- WV2(10-10) slab in P-3m1, 14.7 Å film: r2SCAN+D3(BJ) E_vac − E_F 3.89 eV
- Ce2YCd9 in Immm: r2SCAN meta-GGA (remark: doubtful: it includes the strain energy of another functional's geometry) CeCd3–YCd3 mixing energy (Fm-3m endmembers as reference) 1.687 meV per atom
- RuCrTa2 in Fm-3m, neutral Cr monovacancy (V(Cr)), 32-atom cell: MS-PBEl density of electronic states g(E) within roughly 0.4 eV on either side of the Fermi level 0.377 states/eV per atom
- In2S3 in I4_1/amd, Hg replacing In (Hg(In)) (site 2 of 3), 1 in 16: r2SCAN meta-GGA (remark: doubtful) total spin magnetic moment of the cell 0.230 μB, highest spin magnetic moment among all atomic sites 0.119 μB
- CaScNi2Al4 in Amm2, (010) surface, 6.0 Å film: DFT (PBEsol) γ_surf 1.63 J m⁻²
- CaPdAlGe in R3m: r2SCAN-L density of electronic states g(E) within roughly 0.4 eV on either side of the Fermi level 0.471 states/eV per atom
- orthorhombic CuGeO3 in Pmma, sheet, 1 layer: LDA+U (remark: not the ground state) valence band maximum below the vacuum level 7.13 eV
- AsSe2 in C2/m, 2D slab, 3 layers: r2SCAN+rVV10 electron band mass 0.21 m_0
- Zn3YCa2, (110) thin film, about 8 Å thick, with Mg for the outermost Ca: rev-vdW-DF2 density of electronic states g(E) within roughly 0.2 eV on either side of the Fermi level 0.649 states/eV per atom
- Ag2CaSe2(11-20) slab in P-3m1, 8.6 Å film: r2SCAN meta-GGA γ_surf 0.57 J m⁻²
- MgK2C2O6 in R-3m, Na replacing Mg (Na(Mg)), 1 in 4: optB86b-vdW (remark: doubtful: the moment doesn't fit the electron count, so bands are partly filled on this k-mesh) total spin magnetic moment of the cell 0.699 μB, highest spin magnetic moment among all atomic sites 0.030 μB
- CoCr2(101) slab in I4/mmm, 9.4 Å film: optB88-vdW (remark: doubtful: it includes the strain energy of another functional's geometry) γ_surf 3.44 J m⁻²
- Sn2NbBa3O9 in P-3m1: HSE06 hybrid DFT (remark: doubtful: it includes the strain energy of another functional's geometry) ΔE_f -2.48 eV per atom
- CdPb4Te2Se3 in Cm: r2SCAN meta-GGA electron band mass 0.16 m_0
- PdTcO4 in P2_1/c: r2SCAN meta-GGA V/N 10.9 Å3/atom
- Cu2TiGe in P4/mmm, neutral O interstitial (O(i)), 32-atom cell: r2SCAN meta-GGA density of electronic states g(E) within roughly 0.4 eV on either side of the Fermi level 0.435 states/eV per atom
- CaHOF(100) slab in Pmn2_1, 7.0 Å film: r2SCAN meta-GGA γ_surf 0.82 J m⁻²
- AuCrTe2 in R-3m: HSE12s net magnetic moment μ 0.75 Bohr magnetons per atom
- CuV3(010) slab in Cmmm, 5.8 Å film: r2SCAN meta-GGA E_vac − E_F 4.51 eV
- Fe2WV(110) slab in P4/mmm, 5.8 Å film: PBEsol+DMFT largest paramagnetic-state d-shell local moment at long times 0.468 μB, largest instantaneous d-electron local moment 1.955 μB, quasiparticle mass enhancement 1/Z 1.517
- wurtzite CdTe(10-10) slab in P6_3mc, 4.0 Å film: PBE0@PBE electron affinity 3.04 eV; vs experiment: CdTe (F-43m): electron affinity 4.28 eV (p-type)
- SnPb2MgSe4 in P-1, neutral Se monovacancy (V(Se)) (next to 2 Mg, 3 Pb and 1 Sn), 32-atom cell, from the pure elements: PET-OMat-S (machine-learned potential) energy of formation 2.25 eV
- AlScO3 perovskite in Pnma, Li replacing Al (Li(Al)), 1 in 8: r2SCAN+rVV10 (remark: doubtful: it includes the strain energy of another functional's geometry) substitution energy 7.92 eV
- Pb3Mg2S3Se2 in R-3m: DFT (PBEsol) elastic stiffness c13 47.39 GPa, elastic stiffness c33 101.2 GPa, elastic stiffness c44 43.05 GPa, isotropic Poisson ratio (VRH) 0.284, aggregate compressional wave velocity V_P 4.007 km s⁻¹, isotropic aggregate V_S 2.200 km s⁻¹
- NaGeBiTe3(11-20) slab in P3m1, 10.8 Å film: HSE06 hybrid DFT γ_surf 0.32 J m⁻²
- CdNaP in F-43m: PET-MAD-S 1.6 (machine-learned potential) incompressibility 48 GPa
- NbW2Mo in Fm-3m, (110) surface, 4.5 Å film: HSE06 hybrid DFT calculated band gap 0.00 eV
- W14TaZr in Cmmm, neutral W monovacancy (V(W)) (site 2 of 6), 32-atom cell: r2SCAN meta-GGA mean outward NN displacement Δr around the defect -0.035 angstrom, maximum host-atom displacement Δr_max 0.047 angstrom
- CsRbBr2F2 in I4mm: r2SCAN meta-GGA ΔE_f -2.02 eV per atom
- SrAu2Ag2 in I4/mmm, Cu substituting for Ag, 1 in 10: BEEF-vdW density of electronic states g(E) within roughly 0.4 eV on either side of the Fermi level 0.344 states/eV per atom
- LaFeSi3 in I4mm, (100) surface, 4.1 Å film: PBEsol+SOC net magnetic moment μ 0.45 Bohr magnetons per atom
- Sr2SnI6 in R-3m, In substituting for Sn, 1 in 4: r2SCAN+D3(BJ) (remark: doubtful: the moment doesn't fit the electron count, so bands are partly filled on this k-mesh) total spin magnetic moment of the cell 0.778 μB, highest spin magnetic moment among all atomic sites 0.281 μB